First-principles data

At the r2SCAN+SOC level, the (311) surface plane of damiaoite (PtIn2) (5.8 Å slab) shows a density of states within about 0.2 eV of the Fermi energy of 0.619 states/eV per atom. According to r2SCAN, the (001) surface plane of Ta3WMo [C2/m, no. 12] (11.1 Å slab) has a density of states within about 0.2 eV of the Fermi energy of 0.842 states/eV per atom.